Calculated properties

W-site Ti at the symmetric tilt grain boundary with (114) boundary plane and [1-10] tilt axis in C11b WSi2, 1 solute atom per 0.82 nm² by PBEsol (remark: not checked against measurements) -> segregation energy from a substitutional site in bulk WSi2 (negative if bound) (most stable site) -0.63 eV